Task: estimate the DFT-r2SCAN result for Cl interstitial in low-density amorphous InGaZnO₄ (5.24 g/cm³) (EF at the CBM, referenced to ½Cl₂) (remark: a learned potential made the glass; not checked against measurements).
Answer: root-mean-square deviation of the formation energy from its site average, charge -1 0.27 eV